Simulation summary

r2SCAN+rVV10 predicts that Ta(OEt)5 adsorbed on α-cristobalite SiO2(101) with 4.9 single silanols per nm² (coverage 0.61 per nm², intact) has a shortest bond from adsorbate Ta to surface O of 2.29 Å, a shortest O-H···O hydrogen bond length, from surface H to acceptor O of 1.47 Å, a largest Ta-O bond length change upon adsorption of 0.143 Å and a largest C-O bond length change upon adsorption of 0.024 Å.

vdW-DF2 gives TaCl<sub>5</sub> on Ir(111) precovered with 0.25 ML O in fcc sites, (2×2) cell (adsorbed without dissociation, 0.98/nm²) (remark: at best metastable, as a reacted form is lower in r2SCAN+rVV10; a bond of the surface opens) a shortest bond from adsorbate Ta to surface O of 1.85 Å.